Simulation summary

Cs2KRbTe6 in Cm by GGA-PBEsol → conduction-band effective mass 0.58 m_e